First-principles data

At the r2SCAN-L level, Mg2Au3AgHg3 [Cm] (remark: doubtful: it includes the strain energy of another functional's geometry) shows a formation energy referenced to the C2/m phases of Mg2Au3Ag4 and Mg2Au3Hg4 of 0.943 meV per atom.